Simulation summary

gas-phase dissociation Ti(NMe2)2(OH)⁺ → Ti(NMe2)(OH) + NMe2⁺ by ωB97M-V//ωB97X-D3(BJ) (remark: not checked against measurements; a ground state's spin is unsure; the ion is taken intact, though it has a lower isomer) -> energy change on dissociation at 0 K 6.18 eV
amorphous 2:2:1 indium-gallium-zinc oxide, O atom (bonded to 3 In at 2.04 to 2.07 Å), quenched structure 2, no defects by r²SCAN with semicore states (remark: such values missed their lab check; a learned potential made the glass) -> ¹⁷O quadrupole coupling C_Q (eQV_zz/h) 3.95 MHz
PtSi (space group Pnma), freestanding 0.6-nm-thick (001)-oriented thin film, atomic layers: 8, termination: Si on Pt (both surfaces), as-cut outer layer spacing: 0.66 Å by r²SCAN (remark: this method missed its lab check on elements' work functions) -> WF 4.81 eV
the aqueous conversion of [Ta(SO3)(OH)3(H2O)] (distorted octahedral, singlet, ligand bound by 2 O) to [Ta(HSO3)(OH)4(H2O)] (octahedral, singlet, ligand bound by 1 O, protonated at O), balanced by liquid water; ligand, in any protonation state: sulfite by PBE0-D3(BJ)/SMD//B3LYP-D4 with no outer waters (remark: not checked against measurements) -> ΔG° at 25 °C 17.8 kJ mol⁻¹